| Formula | Symmetry | Case | Functional | Remark | Result |
|---|---|---|---|---|---|
| amorphous Si<sub>3</sub>N<sub>4</sub> terminated with 4.3 F and 4.3 NH per nm² | - | C atom (bonded to 3 H and Al; one of 2 alike) of intact adsorbed AlMe2Cl, coverage 0.86 per nm² | PBEsol ΔSCF on r²SCAN+rVV10 geometries | its lab check passed, but had no case like this; one small patch, and a learned potential made the glass; the surface is metastable, as it has a lower form | C 1s core ionization energy (relative to the vacuum level of the surface with no adsorbate, calibrated using one experimental peak) 287.80 eV |
| amorphous In-Ga-Zn oxide (In:Ga:Zn = 4:1:1) | - | In atom (bonded to 4 O; to 5 O without the defect; 2.04 Å from the defect) at an O vacancy with one H 2.5 Å away (charge -1; as H on metal; the missing O was bonded to 4 In; the metals nearest to the vacant site are In at 1.9 Å, In at 2.0 Å, In at 2.0 Å, In at 2.4 Å and In at 3.7 Å) | HSE06 on r²SCAN geometries | such values missed their lab check, which had only other elements; a learned potential made the glass; the structure isn't a minimum in HSE06; it may ionize in a larger cell; metals trap two of the electrons, and in HSE06 such forms are almost never as stable as charge +1; includes a lasting rearrangement of the glass | indium-115 quadrupolar coupling C_Q 197 MHz |
| the reaction CH2* → CH* + H* on Al-terminated Ni2Al3(10-11) | - | - | harmonic transition-state theory on rev-vdW-DF2 | this method missed its lab check on barriers | log10 of the rate constant of the forward reaction in s⁻¹ at 200 °C 1.4; log10 of the rate constant of the forward reaction in s⁻¹ at 300 °C 3.5; log10 of the rate constant of the forward reaction in s⁻¹ at 400 °C 4.9; log10 k<sub>b</sub> (s⁻¹ per site, unit coverages) at 300 °C -2.6 |
| step RhCl₃* + Si* → RhCl₂* + SiCl* on Rh(111) with a preadsorbed Si coverage of 9.9 nm⁻² | - | 1.01 nm² of surface per periodic cell | rev-vdW-DF2 | - | TS Rh···Cl distance (bond cleavage) 3.21 Å; d<sub>TS</sub>(Cl-Si), forming bond 2.53 Å; magnitude of the imaginary vibrational wavenumber at the saddle point, slab kept rigid 94 cm-1; net QTAIM charge on the adsorbate in the transition state -1.84 e; zero-point energy correction to the forward activation energy 0.00 eV |
| Nb4N3 | I4/mmm | interstitial Cl, most stable site, Cl next to 6 Nb and 12 N | r2SCAN | - | Bader charge on Cl -0.80 e; V<sub>Bader</sub>(Cl) 15.3 Å³ |
| interstitial H in amorphous Ga-Sn oxide (Ga:Sn = 1:1) | - | - | HISS | a learned potential made the glass; not checked against measurements; some of its traps are shallow in r2SCAN, and may ionise in a larger cell | site-to-site standard deviation of the +1/-1 thermodynamic transition level 0.17 eV; site-to-site variation (standard deviation) of the +1/-1 level, after any energetically favorable hop at each charge 0.19 eV |
| thermal ALD of Al3Ti on Al-terminated Al3Ti(110) from TiCpCl3, then AlH3(N(CH3)3) | - | doses: 10 Pa for 2 s then 100 Pa for 10 s, with 5 s purges | a mean-field microkinetic model on r²SCAN+rVV10//rev-vdW-DF2 (worse than guessing on published processes) | this model missed its lab check; the model has no sink for the precursor's carbon, so any that stays limits growth; the cycles deposit an excess of the co-reactant's metal; the co-reactant alone keeps depositing its own metal | net Al loading per cycle at T = 100 °C 13000 atoms/nm²; net Al loading per cycle at T = 200 °C 1.5e+06 atoms/nm² |
| SiO<sub>2</sub>/4H-SiC(1-100) | - | Si dangling bond (backed by three C) with added H (charge +1; spin moment 1 μB; 0.5 Å into the amorphous SiO2 from the interface; nearest its centre are H at 0.7 Å, Si at 0.7 Å and O at 2.0 Å) in a stack | PBEsol on HSE06 geometries | atoms' shifts narrowly missed their lab check; one small model of the interface; the defect has rebonded away from its first site | defect-induced chemical shift of the silicon 2p binding energy (initial state, one atom, higher-valued of 2 environments at 3.3 Å from the defect centre) 0.55 eV; C 1s ΔBE due to the defect (initial state, single atom, r = 3.4 Å from the defect centre) 0.49 eV; O 1s ΔBE due to the defect (initial state, single atom, r = 3.5 Å from the defect centre) 0.61 eV; defect-induced Si 2p XPS binding energy shift in the initial-state approximation, averaged over 2 atoms located 3.8 Å from the center of the defect 0.51 eV |
| amorphous Hf2Si2O5N2 | - | one H2 molecule, at one cell's bottleneck, in a ring of 3 Hf, 4 Si, 3 N and 4 O atoms, centred 1.86 Å from the nearest atom of the undisturbed glass, closest contact H to O 2.13 Å | r²SCAN+rVV10 | not checked against measurements; a learned potential made the glass | activation energy of permeability (peak of the lowest-barrier path across the glass, gas-phase reference) 0.76 eV; percolation barrier for diffusion through the glass, measured from the deepest site 0.87 eV; zero-point contribution to the permeation barrier 0.13 eV |
| wurtzite GaN | - | P dopant on a N site next to a Mn dopant on a Ga site, charge +1, spin 3/2, about Cs symmetry, nucleus: Ga with 4 N at 1.92 to 1.99 Å, 2.92 Å from the atom with the most spin | HSE06 | - | ⁶⁹Ga quadrupole coupling constant 18.2 MHz; asymmetry parameter of the electric-field-gradient (EFG) tensor 0.50; Voronoi spin population of the atom 0.004 electrons; l = 0 projected spin population in the atom's PAW sphere 0.003 electrons; PAW-sphere p spin population of the atom 0.003 electrons |
| non-crystalline Ga-Zn oxide of metal composition Ga:Zn = 5:1 | - | O atom (neighbours Ga at 1.88 Å (which has 5 O), Ga at 1.90 Å (4 O), Ga at 1.98 Å (6 O), Zn at 2.48 Å (4 O); 2.59 Å from the defect) at interstitial H (charge -1; as H on metal; nearest metals Zn at 1.7 Å, Ga at 1.7 Å, Zn at 2.5 Å, Ga at 2.9 Å and Ga at 3.1 Å) | r2SCAN | such values missed their lab check; a learned potential made the glass; usually not the lowest form at this charge | ¹⁷O quadrupole coupling constant (C_Q) 4.15 MHz; EFG tensor asymmetry 0.64 |
| NH<sub>2</sub>O⁻-induced Si–Si cleavage of SiHF<sub>2</sub>-SiH<sub>3</sub> in water (cluster model for Si) | - | 3 further explicit waters, etchant at 1 mol/L, associative path | DLPNO-CCSD(T)/CBS//B3LYP-D4 plus ωB97M-V/SMD solvation | this method missed its lab check | Gibbs energy change from the separated reactants to the first intermediate (adduct) at 25 °C -60.3 kJ mol⁻¹; G(INT2, adduct) − G(separated reactants) at 25 °C -3.8 kJ mol⁻¹; Gibbs energy ΔG at 25 °C of the third intermediate (an adduct) referenced to infinitely separated reactants -20.9 kJ mol⁻¹; Gibbs energy of the fourth transition state relative to the separated reactants (Si-Si breaks, 25 °C) -7.8 kJ/mol; Int4 free energy relative to the separate reactants at 25 °C (bond broken, new group on the centre) -50.5 kJ mol⁻¹; relative Gibbs energy of TS5 (H transfer, 25 °C, separated reactants = 0) -44.9 kJ mol⁻¹ |
| (0001) face of hexagonal-phase La<sub>2</sub>O<sub>3</sub> after hydroxylation, with OH at an areal density of 10.0 nm⁻² | - | Si atom (in Cl5Si2; bonded to 2 Cl and Si, and to O of the surface) of the adsorbed product of the step O-H* + Si2Cl6 → O-Si(SiCl3)Cl2* + HCl (SiCl3 = trichlorosilyl), coverage 0.83 per nm² | r²SCAN on r²SCAN+rVV10 geometries | one of several forms of this termination; the surface is metastable, as it has a lower form; the product may have lower forms | ground-state q<sub>Bader</sub>(Si) 2.09 e |
| baddeleyite-type HfO<sub>2</sub> | - | vacancy on the O sublattice next to a S dopant on an O site, on the O site with 3 Hf neighbours at a mean 2.08 Å and the O site with 3 Hf neighbours at a mean 2.08 Å, net spin 1 μB at charge +1 and 0 μB at charge 0, in a metastable form at charge 0 | HSE06 | such energies were too low in their lab check | E<sub>em</sub> for electron capture at q = +1 (vertical, if radiative) 0.39 eV; E<sub>abs</sub> for electron photoemission to the conduction band from q = 0 (vertical) 2.18 eV |
| (01-12) surface of α-AlF<sub>3</sub> at its hexacoordinate site | - | reaction Al* + 3 F* + H(Me2amd)(g) → Al vacancy + AlF2(Me2amd)(g) + HF(g) (Me2amd = N,N'-dimethylacetamidinate) at a top Al atom (originally bonded to 6 F), 1.92 nm² cell | rev-vdW-DF2//r²SCAN+rVV10 | r2SCAN+rVV10 missed its lab check on which materials etch | overall energy of reaction per atom etched 4.46 eV |
| YAG (Y<sub>3</sub>Al<sub>5</sub>O<sub>12</sub>) | Ia-3d | Co dopant on an Y site | HSE06 | this method missed its lab check | lower end of the stable charge-state range -2 e |
| In2O3 (Ia-3) with Re on 3.12% of the In sites (9.5×10²⁰ cm⁻³) | - | periodic array of neutral dopants, site beside 6 O, at the undoped r2SCAN lattice, site symmetry -3, no spin-orbit coupling | TASK on r²SCAN geometries | not checked against measurements | penetration of the Fermi level into the conduction band of the impurity-free host with as many electrons in a uniform positive background 1.119 eV |
| Co(acac)2(g) + OH(g) → Co(CH<sub>3</sub>C(O)CHC(CH<sub>2</sub>)O)(acac)(g) + H<sub>2</sub>O(g) | - | acac: acetylacetonate | PBE0-D3(BJ)//ωB97X-D3(BJ) | the same calculation in ωB97M-V missed its lab check on activation energies | activation enthalpy at 298 K (from separated reactants, quintet path) -18.8 kJ/mol |
| MoP | P-6m2 | germanium impurity atoms dissolved, rich limits set by the pure elements or spontaneous vacancies, ignoring other compounds | optB86b-vdW on r²SCAN geometries | not checked against measurements | activation energy for interstitial diffusion at equilibrium under Mo-rich conditions, referenced to the most stable site 7.33 eV; activation energy for interstitial diffusion at equilibrium under P-rich conditions, referenced to the most stable site 5.96 eV |
| an extra Rh atom in borophosphosilicate glass with three B and two P to 14 Si | - | charge +1, mean over cells' lowest sites | r2SCAN | the glass is a bond-switching model | Bader charge of Rh 0.77 e; N↑ − N↓ 2 Bohr magnetons |
| interstitial H near the HfO<sub>2</sub>/GaN(0001) interface | - | 4.6 Å into the amorphous HfO2 from interface 2, the N face, (000-1), of GaN against HfO2, bonded to 1 O at charge +1, bonded to 3 Hf at charge -1 | HSE06 | one site in one model; this method missed its lab check; includes rebonding | offset ΔQ of the potential energy minima in the configuration coordinate diagram, +1/-1 17.0 amu^½ Å |
| niobium in place of an tungsten atom in amorphous Ru<sub>46</sub>W<sub>28</sub>N<sub>26</sub> | - | mean over sites | r2SCAN | not checked against measurements; a learned potential made the glass; only 2 sites gave a value; sites were chosen for an easy hop of the host's atom | attractive interaction energy with a neighbouring W vacancy (negative if repulsive) -0.17 eV; ΔE‡ for the hop into a neighboring W vacancy 0.91 eV; E<sub>a</sub>(vacancy hop) − E<sub>a</sub>(W self-hop), from barrier difference minus vacancy binding -0.22 eV |
| a-InGaZnO<sub>4</sub> at a low density of 5.24 g/cm³ | - | O atom (bonded to 2 Ga and 1 Zn; 2.87 Å from the defect) at an O vacancy with one H 2.5 Å away (charge -1; as H on metal; the missing O was bonded to 2 In and 2 Zn; the metals nearest to the vacant site are In at 1.7 Å, Zn at 1.8 Å, In at 2.1 Å, Zn at 2.3 Å and Ga at 3.4 Å) | HSE06 on r²SCAN geometries | such values missed their lab check; a learned potential made the glass; it may ionize in a larger cell; metals trap two of the electrons, and in HSE06 such forms are almost never as stable as charge +1 | ¹⁷O quadrupole coupling constant (C_Q) 5.10 MHz |
| B4 ZnO | - | Li interstitial defect next to a Mg dopant on a Zn site, charge +1, Cs symmetry, local vibrational mode: the 2nd highest of 5 | HSE06 at r²SCAN's lattice | its lab check passed, but had no case like this; may lie within the host's longitudinal optical band | vibrational frequency in the harmonic approximation 605 cm-1 |
| the reaction HCl* → Cl* + H* on Ni-terminated δ-Ni2Si(100) (axes b < a < c) precovered with 5.7 Cl per nm² | - | 1.05 nm² cell | harmonic transition-state theory on optB88-vdW//rev-vdW-DF2 | the same calculation in rev-vdW-DF2 missed its lab check on clean surfaces' barriers; an adsorbed state may be short-lived | log10 of the rate constant of the forward reaction in s⁻¹ at 200 °C 9.9; log10 of the rate constant of the forward reaction in s⁻¹ at 300 °C 10.6; log10 of the rate constant of the forward reaction in s⁻¹ at 400 °C 11.0 |
| gas-phase dissociative electron attachment e⁻ + MoMe6 → MoMe5 + CH3⁻ | - | - | CCSD(T)//ωB97X-D3(BJ) | not checked against measurements | thermochemical onset at 0 K 1.04 eV |
| amorphous-phase Ga<sub>2</sub>O<sub>3</sub> | - | O atom (bonded to 3 Ga; 2.64 Å from the defect) at an O vacancy holding two H (charge 0; as two H on metals; the missing O was bonded to 3 Ga; nearest metals Ga at 1.7 Å, Ga at 2.1 Å, Ga at 2.9 Å, Ga at 3.2 Å and Ga at 3.5 Å) | LAK on r²SCAN geometries | such values missed their lab check; a learned potential made the glass | ¹⁷O quadrupole coupling constant (C_Q) 5.69 MHz |
| adlayer of Cp on Si/Ti-terminated C54-TiSi2(131) (axes a < b < c) | - | 1.84 nm² cell | rev-vdW-DF2 | a forced packing, past saturation | work function for an areal density of 5.4 adsorbates per nm² 4.00 eV; mean atoms-in-molecules (Bader) net charge per adsorbate at 5.4 per square nanometre -0.70 e |
| bare Mo(110) | - | band of the antisymmetric deformation of CH3 bonded to Si (2 modes per cell) at the reacting site before the step F* + SiMe3* → SiMe3F (earlier: SiMe3F dissociates at its bond to F), 1.1 nm² cell | rev-vdW-DF2 | such values missed their lab check in r2SCAN+rVV10 | intensity-weighted centroid of the harmonic frequencies 1397 cm-1 |
| polar orthorhombic Hf<sub>0.5</sub>Zr<sub>0.5</sub>O<sub>2</sub> whose cation sites are 3.12% Al and 3.12% Gd, with 1.56% of the O sites vacant to compensate | - | stress-free, one quasi-random Hf15Zr15AlGdO63 cell, lowest unconstrained path found for polarization reversal in 32 formula units | PBEsol | not checked against measurements | switching barrier E<sub>b</sub> 23.6 meV per formula unit |
| reaction Ru(CH2CHCHCH2)(PhEt)* → Ru(PhEt)* + CH2CHCHCH2* on Ru(10-15) precovered with 11.8 H per nm² | - | 1.69 nm² cell, PhEt: ethylbenzene | optB88-vdW//rev-vdW-DF2 | the same calculation in rev-vdW-DF2 missed its lab check on clean surfaces' barriers; an adsorbate's ring lies on the surface, and has nearly left its metal | E<sub>a</sub> from the adsorbed reactant 0.41 eV |
| Zn/Mo co-substituted GaN in the layered hexagonal phase, kept flat, with cation-site fractions of 37.5% and 12.5%, respectively | - | stress-free, one quasi-random Ga24Zn18Mo6N48 cell | PBEsol | not checked against measurements; an electronic state is unsure | lattice parameter a 3.338 Å; lattice parameter c 4.754 Å |